DFT results

## bare (100) face of MgO, surface Mg atom (bonded to 5 O, and to F of the adsorbate; 0.1 Å above the adsorbate-free surface's top heavy atom; one of 4 alike) beside intact adsorbed MoF6, areal coverage of 0.71 per square nanometer
PBEsol ΔSCF on r2SCAN+rVV10 geometries results
remark: its lab check passed, but had no case like this; a bond of the surface opens
Mg 2p3/2 core-level shift with respect to the substrate line: 0.73 eV